First-principles data

Formula, Symmetry, Theory, Electronic DOS in a window of about ±0.4 eV centered on the Fermi energy [states/eV per atom]
Nb10CoRh, C2/m, vdW-DF3-opt2, 0.951